- yttrium tantalum oxide (YTaO4) in P21, N-on-O substitution (N_O) (site 2 of 4), 1 of 16 replaced: PBE net spin magnetic moment per cell 1 μB, highest spin moment of any atom 0.521 μB
- ordered Mg0.8Zn0.2O in R-3m, F-on-O substitution (F_O) (site 3 of 3), 6.67% F substitution: PBEsol a-axis length 3.004 Å, c lattice constant 37.14 Å, doped-site bond distance d_avg, averaged over the 6 nearest neighbours 2.270 Å, ΔV_atom/V_atom 2.784 %
- ordered AlAs0.5P0.5 in P-4m2, neutral antisite Al on the As sublattice (Al_As), periodic cell with 32 atoms: PBE net spin magnetic moment per cell 1.99 μB, highest spin moment of any atom 0.192 μB
- Be3Ni intermetallic in I4/mmm, (100)-oriented surface, thickness t = 6.3 Å: PBEsol density of states N(E) averaged over approximately EF ± 0.2 eV 0.430 states/eV per atom